According to HSE06 on r²SCAN+rVV10 geometries, AbbA/BaC-stacked HfSSe over GaSe (Se, Hf and S planes from the bottom up) (sites lettered from the bottom, anions in capitals, strained to a common lattice) (remark: not checked against measurements) has an E_VBM − E_vac (top-side vacuum, k at 0.17 of Γ→K) of -6.173 eV, a layer-projected weight of the valence band maximum (VBM) on layer 1 from the bottom of 86 %, a layer-projected weight of the valence band maximum (VBM) on layer 2 from the bottom of 14 %, a M-valley conduction band edge Ec relative to the vacuum level on the upper side of -4.755 eV, a layer-projected weight of the conduction band minimum (CBM) on layer 1 from the bottom of 0.00 % and a layer-projected weight of the conduction band minimum (CBM) on layer 2 from the bottom of 100 %.
According to LDA, a bilayer of BiTeI (Te-Bi-I from the bottom) on BiTeI (I-Bi-Te from the bottom) in AcB CbA stacking (sites lettered from the bottom, anions in capitals) (remark: not checked against measurements) has a valence band edge Ev relative to the vacuum above the top surface of -5.565 eV and an EC − E_vac,top of -4.487 eV.
At the HSE06 on r²SCAN+rVV10 geometries level, an AbbA BaC-stacked antiparallel heterobilayer of CdCl2 on GaSe (sites lettered from the bottom, anions in capitals, strained to a common lattice) (remark: not checked against measurements) shows an E_VBM − E_vac (top-side vacuum, k at 0.21 of Γ→K) of -6.235 eV, a layer-projected weight of the valence band maximum (VBM) on layer 1 from the bottom of 97 %, a layer-projected weight of the valence band maximum (VBM) on layer 2 from the bottom of 3 %, a conduction band minimum at Γ relative to the top vacuum level of -3.579 eV, a layer-projected weight of the conduction band minimum (CBM) on layer 1 from the bottom of 58 % and a layer-projected weight of the conduction band minimum (CBM) on layer 2 from the bottom of 42 %.
At the HSE06 on r²SCAN+rVV10 geometries level, a bilayer of MoSiGeN4 (N-Si-N-Mo-N-Ge-N from the bottom) on MoSiGeN4 (N-Ge-N-Mo-N-Si-N from the bottom) in AbBcBbA CbBaBbC stacking (sites lettered from the bottom, anions in capitals) (remark: not checked against measurements) shows a valence band maximum at the Γ point with respect to the top-surface vacuum level of -6.157 eV, a layer-projected weight of the valence band maximum (VBM) on layer 1 from the bottom of 50 %, a layer-projected weight of the valence band maximum (VBM) on layer 2 from the bottom of 50 %, a CB edge position (K point) vs. top vacuum level of -4.295 eV, a layer-projected weight of the conduction band minimum (CBM) on layer 1 from the bottom of 50 % and a layer-projected weight of the conduction band minimum (CBM) on layer 2 from the bottom of 50 %.
According to r²SCAN+rVV10, a bilayer of GaSe-type Ga2SSe (S-Ga-Ga-Se from the bottom) on HfS2 in AbC AbbA stacking (sites lettered from the bottom, anions in capitals, strained to a common lattice) (remark: not checked against measurements) has an E_VBM − E_vac (top-side vacuum, k at 0.17 of Γ→K) of -6.073 eV, a layer-projected weight of the valence band maximum (VBM) on layer 1 from the bottom of 13 %, a layer-projected weight of the valence band maximum (VBM) on layer 2 from the bottom of 87 %, a M-valley conduction band edge Ec relative to the vacuum level on the upper side of -4.879 eV, a layer-projected weight of the conduction band minimum (CBM) on layer 1 from the bottom of 99 % and a layer-projected weight of the conduction band minimum (CBM) on layer 2 from the bottom of 1 %.
According to optB86b-vdW, a bilayer of α-In2Se3-type Al2Se3 (fourfold side down) in AbBcA CaAbC stacking (sites lettered from the bottom, anions in capitals) (remark: not checked against measurements; rough, as the gap is nearly or fully closed) has a valence band edge Ev relative to the vacuum above the top surface of -6.593 eV and an EC − E_vac,top of -6.511 eV.
At the r²SCAN level, an SnS-type monolayer of PbSnS2 (Sn and S above, Pb and S below) (relaxed from a polar start) (remark: not checked against measurements) shows a valence band edge Ev relative to the vacuum above the top surface of -5.051 eV and an EC − E_vac,top of -3.191 eV.
At the r²SCAN+rVV10 level, a bilayer of GaSe-type In2SSe (S-In-In-Se from the bottom) on InSe in AbbA BaaB stacking (sites lettered from the bottom, anions in capitals, strained to a common lattice) (remark: not checked against measurements) shows an E_VBM − E_vac (top-side vacuum, k at 0.15 of Γ→K) of -5.968 eV, a layer-projected weight of the valence band maximum (VBM) on layer 1 from the bottom of 56 %, a layer-projected weight of the valence band maximum (VBM) on layer 2 from the bottom of 44 %, a conduction band minimum at Γ relative to the top vacuum level of -4.391 eV, a layer-projected weight of the conduction band minimum (CBM) on layer 1 from the bottom of 24 % and a layer-projected weight of the conduction band minimum (CBM) on layer 2 from the bottom of 76 %.
At the r²SCAN+rVV10 level, an SnS-type monolayer of SnSiS2 (Si and S above, Sn and S below) (relaxed from a polar start) (remark: not checked against measurements; another form is lower than the polar one) shows a valence band maximum at the Γ point with respect to the top-surface vacuum level of -5.833 eV and a CB edge position (Y point) vs. top vacuum level of -4.651 eV.
According to r²SCAN+rVV10, an α-In2Se3-type monolayer of Ga2SSe2 (S-Ga-Se-Ga-Se from the bottom) (relaxed from a polar start, fourfold metal below and sixfold above) (remark: not checked against measurements) has a valence-band maximum (VBM) aligned to the vacuum above the slab (at a fraction 0.28 of the Γ→M line) of -6.225 eV and a conduction band minimum at Γ relative to the top vacuum level of -5.109 eV.
At the r²SCAN+rVV10 level, the SnSe2/Al2Se3 heterobilayer with polar α-In2Se3-type Al2Se3 (1×1 on 1×1 cells, the polar layer strained to fit, the polar layer's dipole towards SnSe2, which lies on its fourfold side) (remark: not checked against measurements; rough, as the gap is nearly or fully closed) shows a valence-band maximum (VBM) aligned to the vacuum above the slab (at a fraction 0.25 of the Γ→M line) of -5.249 eV, a layer-projected weight of the valence band maximum (VBM) on layer 1 from the bottom of 100 %, a layer-projected weight of the valence band maximum (VBM) on layer 2 from the bottom of 0.00 %, a M-valley conduction band edge Ec relative to the vacuum level on the upper side of -5.218 eV, a layer-projected weight of the conduction band minimum (CBM) on layer 1 from the bottom of 3 % and a layer-projected weight of the conduction band minimum (CBM) on layer 2 from the bottom of 97 %.
At the HSE06 on r²SCAN+rVV10 geometries level, NbOClBr monolayer, NbOI2 structure type, alternately Cl- and Br-bridged, dimerized across Cl (relaxed from a polar start) (remark: not checked against measurements) shows a valence band maximum relative to the vacuum above (at 0.25 of the way from X to S) of -6.697 eV and a CB edge position (Y point) vs. top vacuum level of -4.856 eV.
According to HSE06 on r²SCAN+rVV10 geometries, an antiparallel bilayer of H-WTe2 on HfS2 in AbC BaB stacking (sites lettered from the bottom, anions in capitals, strained to a common lattice) (remark: not checked against measurements; rough, as the gap is nearly or fully closed) has an absolute K-point VBM position (referenced to the vacuum above) of -5.039 eV, a layer-projected weight of the valence band maximum (VBM) on layer 1 from the bottom of 0.00 %, a layer-projected weight of the valence band maximum (VBM) on layer 2 from the bottom of 100 %, a M-valley conduction band edge Ec relative to the vacuum level on the upper side of -5.014 eV, a layer-projected weight of the conduction band minimum (CBM) on layer 1 from the bottom of 100 % and a layer-projected weight of the conduction band minimum (CBM) on layer 2 from the bottom of 0.00 %.
At the rev-vdW-DF2 level, a bilayer of PtSSe (S-Pt-Se from the bottom) on PtS2 in AbC AbC stacking (sites lettered from the bottom, anions in capitals, strained to a common lattice) (remark: not checked against measurements) shows a valence band edge Ev relative to the vacuum above the top surface of -5.031 eV and an EC − E_vac,top of -4.445 eV.
According to LDA, 4-layer GaS with stacking sequence AbbA-BccB-CaaC-AccA (sites lettered from the bottom, anions in capitals) (remark: not checked against measurements) has a valence band edge Ev relative to the vacuum above the top surface of -5.826 eV and an EC − E_vac,top of -4.221 eV.
According to optB86b-vdW, a bilayer of MoSiGeN4 (N-Ge-N-Mo-N-Si-N from the bottom) on WSi2N4 in AbBcBbA BcCaCcB stacking (sites lettered from the bottom, anions in capitals, strained to a common lattice) (remark: not checked against measurements) has a valence band edge Ev relative to the vacuum above the top surface of -4.543 eV and an EC − E_vac,top of -3.910 eV.
According to LDA, a bilayer of GaSe-type GaInS2 (S-Ga-In-S from the bottom) on ZrS2 in AbC BccB stacking (sites lettered from the bottom, anions in capitals, strained to a common lattice) (remark: not checked against measurements) has a valence band edge Ev relative to the vacuum above the top surface of -6.669 eV and an EC − E_vac,top of -5.887 eV.
According to optB86b-vdW, a bilayer of SnSSe (Se-Sn-S from the bottom) on HfSe2 in AbC AbC stacking (sites lettered from the bottom, anions in capitals, strained to a common lattice) (remark: not checked against measurements) has a valence band edge Ev relative to the vacuum above the top surface of -6.021 eV and an EC − E_vac,top of -5.650 eV.
According to rev-vdW-DF2, 2L MgI2 (parallel, AbC AbC) (sites lettered from the bottom, anions in capitals) (remark: not checked against measurements) has a valence band edge Ev relative to the vacuum above the top surface of -6.530 eV and an EC − E_vac,top of -2.966 eV.
According to HSE06 on r²SCAN+rVV10 geometries, a heterobilayer with PtSe2 on top of polar CuBiP2Se6 (√3×√3 on 1×1 cells, rotated by 30°, the polar layer strained to fit, the polar layer's dipole towards PtSe2, which lies on its side with the Cu) (remark: not checked against measurements) has a valence band maximum relative to the vacuum above (at 0.47 of the way from Γ to M in the supercell's folded zone) of -5.914 eV, a layer-projected weight of the valence band maximum (VBM) on layer 1 from the bottom of 70 %, a layer-projected weight of the valence band maximum (VBM) on layer 2 from the bottom of 30 %, a conduction band minimum relative to the vacuum above (at 0.71 of the way from Γ to K in the supercell's folded zone) of -4.185 eV, a layer-projected weight of the conduction band minimum (CBM) on layer 1 from the bottom of 7 % and a layer-projected weight of the conduction band minimum (CBM) on layer 2 from the bottom of 93 %.
According to HSE06 on r²SCAN+rVV10 geometries, a bilayer of α-In2Se3-type Al2Te3 (fourfold side up) on α-In2Se3-type Al2Te3 (fourfold side down) in AbBcA CaBbC stacking (sites lettered from the bottom, anions in capitals) (remark: not checked against measurements) has a valence-band maximum (VBM) aligned to the vacuum above the slab (at a fraction 0.30 of the Γ→M line) of -4.559 eV, a layer-projected weight of the valence band maximum (VBM) on layer 1 from the bottom of 50 %, a layer-projected weight of the valence band maximum (VBM) on layer 2 from the bottom of 50 %, a M-valley conduction band edge Ec relative to the vacuum level on the upper side of -3.265 eV, a layer-projected weight of the conduction band minimum (CBM) on layer 1 from the bottom of 50 % and a layer-projected weight of the conduction band minimum (CBM) on layer 2 from the bottom of 50 %.
According to rev-vdW-DF2 with spin-orbit coupling, a bilayer of SnSSe (Se-Sn-S from the bottom) on SnSSe (S-Sn-Se from the bottom) in AbC BcA stacking (sites lettered from the bottom, anions in capitals) (remark: not checked against measurements) has a valence band maximum at the Γ point with respect to the top-surface vacuum level of -6.318 eV, a layer-projected weight of the valence band maximum (VBM) on layer 1 from the bottom of 50 %, a layer-projected weight of the valence band maximum (VBM) on layer 2 from the bottom of 50 %, a M-valley conduction band edge Ec relative to the vacuum level on the upper side of -5.887 eV, a layer-projected weight of the conduction band minimum (CBM) on layer 1 from the bottom of 50 % and a layer-projected weight of the conduction band minimum (CBM) on layer 2 from the bottom of 50 %.
According to LDA, a parallel bilayer of MgCl2 on PtSe2 in AbC BcA stacking (sites lettered from the bottom, anions in capitals, strained to a common lattice) (remark: not checked against measurements) has a valence band edge Ev relative to the vacuum above the top surface of -5.655 eV and an EC − E_vac,top of -4.315 eV.
At the PBEsol with spin-orbit coupling level, 1L AgGaP2Se6 (CuInP2S6 prototype) (relaxed from a polar start) (remark: not checked against measurements; it has no polar well) shows a valence band maximum at the Γ point with respect to the top-surface vacuum level of -5.316 eV and a conduction band minimum at Γ relative to the top vacuum level of -4.359 eV.